Simulation summary

the aqueous cleavage of the Mo-O bond of MoO2(OH)-OMoO2OH (a cluster model of MoO3) by H2PO4⁻, 3 further explicit waters, etchant at 1 mol/L, a path on which the metal first binds the new group / LC-ωPBE-D3(BJ)/SMD//B3LYP-D4 (remark: this method missed its lab check; includes the metal's uptake of water; the metal may hold too few waters; forms with a further bridge, which can be much lower, were left out) / free energy of the pre-reaction complex with respect to the isolated reactants at 25 °C: -34.5 kJ mol⁻¹ / Gibbs free energy of the first transition state (Mo-O bond formation and H transfer) relative to the separated reactants at 25 °C: -32.7 kJ mol⁻¹ / G_rel of the intermediate after coordination of a new non-water ligand to the metal and before bond cleavage (25 °C, reference: separated reactants): -46.3 kJ mol⁻¹ / Gibbs free energy of the product complex relative to the separated reactants at 25 °C: -29.9 kJ mol⁻¹
Si–N bond cleavage by aqueous OH⁻ in the silicon nitride cluster model Si(NH2)2F-NH2, plus 3 explicit H2O, etchant conc. 1 M, proceeding associatively / PBE0-D3(BJ)/SMD//B3LYP-D4 (remark: this method missed its lab check) / free energy of the pre-reaction complex with respect to the isolated reactants at 25 °C: 25.9 kJ mol⁻¹ / Gibbs free energy of the first transition state (Si-O bond formation and H transfer) relative to the separated reactants at 25 °C: 64.2 kJ mol⁻¹ / Gibbs free energy at 25 °C of adduct intermediate Int1 referenced to the infinitely separated reactants: 4.7 kJ mol⁻¹ / ΔG‡(TS2, H transfer) measured from the separated reactants at 25 °C: 6.2 kJ mol⁻¹ / relative Gibbs energy of the adduct INT2 (25 °C, separated reactants as zero): -2.6 kJ mol⁻¹ / relative Gibbs energy of intermediate 3 (adduct, 25 °C, separated reactants = 0): -4.2 kJ mol⁻¹
neutral Si–O bond hydrolysis in Si(OH)F2–OSiH3 (SiO2 cluster model) in water, model with 3 extra explicit waters, reacting associatively in pure water / ωB97M-V/C-PCM//B3LYP-D4 (remark: this method missed its lab check) / free energy of the pre-reaction complex with respect to the isolated reactants at 25 °C: 14.3 kJ mol⁻¹ / ΔG‡(TS1) vs. separated reactants (Si–O formation, 25 °C): 28.8 kJ mol⁻¹ / Gibbs free energy at 25 °C of adduct intermediate Int1 referenced to the infinitely separated reactants: 20.6 kJ mol⁻¹ / relative Gibbs energy of the adduct INT2 (25 °C, separated reactants as zero): 42.3 kJ mol⁻¹ / free energy of the third activated complex (H transfer) relative to the sum of the individual reactant free energies at 25 °C: 42.2 kJ mol⁻¹ / relative Gibbs energy of intermediate 3 (adduct, 25 °C, separated reactants = 0): 40.2 kJ mol⁻¹
oxidation of the Si–Si bond in the silicon cluster model Si(SiH3)F2–SiH3 by aqueous peracetic acid, microsolvated by 3 additional H2O, c(etchant) = 1 mol/L, oxidation in multiple steps / r²SCAN-D4/SMD//B3LYP-D4 (remark: this method missed its lab check) / free energy of the pre-reaction complex with respect to the isolated reactants at 25 °C: 24.0 kJ mol⁻¹ / Gibbs free energy of the first transition state (Si-O bond formation and H transfer) relative to the separated reactants at 25 °C: 28.0 kJ mol⁻¹ / free energy of the adduct intermediate relative to the isolated reactants at 25 °C: 18.5 kJ mol⁻¹ / TS2 free energy at 25 °C referenced to infinitely separated reactants (Si-O bond making, Si-Si and O-O bond breaking): 11.3 kJ mol⁻¹ / Gibbs free energy of the product complex relative to the separated reactants at 25 °C: -517.0 kJ mol⁻¹
the aqueous oxidation of the Si-H bond of SiHF2-H by H2O2, 3 further explicit waters, etchant at 1 mol/L, multistep oxidation / r²SCAN-D4/SMD//B3LYP-D4 (remark: this method missed its lab check) / free energy of the pre-reaction complex with respect to the isolated reactants at 25 °C: 20.7 kJ mol⁻¹ / Gibbs free energy of the first transition state (Si-O bond formation and H transfer) relative to the separated reactants at 25 °C: 23.5 kJ mol⁻¹ / free energy of the adduct intermediate relative to the isolated reactants at 25 °C: 18.7 kJ mol⁻¹ / Gibbs energy of the second transition state relative to the separated reactants (Si-O forms, H-O forms, Si-H breaks, O-O breaks and H transfer, 25 °C): 35.6 kJ/mol / Gibbs free energy of the product complex relative to the separated reactants at 25 °C: -442.5 kJ mol⁻¹
aqueous-phase Si–H hydrolysis by H2O in the Si(SiH3)2(OH)-H cluster model of Si, model with 3 extra explicit waters, reacting associatively in pure water / DLPNO-CCSD(T)/CBS//B3LYP-D4 plus ωB97M-V/SMD solvation (remark: this method missed its lab check) / free energy of the pre-reaction complex with respect to the isolated reactants at 25 °C: 14.4 kJ mol⁻¹ / free energy of the adduct intermediate relative to the isolated reactants at 25 °C: 106.6 kJ mol⁻¹ / Gibbs free energy of TS2 (Si–H bond cleavage with H transfer) relative to the separated reactants at 25 °C: 111.6 kJ mol⁻¹ / Gibbs free energy of the product complex relative to the separated reactants at 25 °C: -57.8 kJ mol⁻¹
Ge-H bond breaking on germanium with H2O as the attacking species (GeH(GeH3)(OH)-H cluster, aq.), +3 explicit H2O, pure H2O, direct, no adduct / ωB97M-V/C-PCM//B3LYP-D4 (remark: this method missed its lab check) / free energy of the pre-reaction complex with respect to the isolated reactants at 25 °C: 16.1 kJ mol⁻¹ / Gibbs energy of the activated complex minus that of the isolated reactants at 25 °C (Ge–O formation and Ge–H rupture with 3-fold hydrogen transfer): 174.2 kJ mol⁻¹ / Gibbs free energy of the product complex relative to the separated reactants at 25 °C: -1.2 kJ mol⁻¹
Si–N bond cleavage by aqueous HF2⁻ in the silicon nitride cluster model Si(OH)3-NHSi(OH)3, plus 3 explicit H2O, etchant conc. 1 M, proceeding associatively / ωB97M-V/SMD//B3LYP-D4 (remark: this method missed its lab check) / free energy of the pre-reaction complex with respect to the isolated reactants at 25 °C: -0.3 kJ mol⁻¹ / ΔG‡(TS1) vs. separated reactants (Si–F formation, 25 °C): 44.3 kJ mol⁻¹ / free energy of the adduct intermediate relative to the isolated reactants at 25 °C: -15.3 kJ mol⁻¹ / free energy of the second transition state (Si–N bond breaking) relative to the isolated reactants at 25 °C: -6.2 kJ mol⁻¹ / Gibbs free energy of the product complex relative to the separated reactants at 25 °C: -37.8 kJ mol⁻¹